1. diamond (carbon), substitutional Ga dopant, charge +1, spin 1, about C3v symmetry, nucleus: C with 3 C at 1.51 Å and 1 Ga at 1.76 Å, 2.95 Å from the atom with the most spin: HSE06 (remark: probably depends on the cell's size) isotropic ¹³C hyperfine coupling a -4.20 MHz, axial ¹³C hyperfine coupling b (A∥ = a + 2b) -0.65 MHz, net spin on the atom (in its Voronoi cell) 0.008 electrons, net s spin on the atom (in its PAW sphere) -0.001 electrons, net p spin on the atom (in its PAW sphere) 0.006 electrons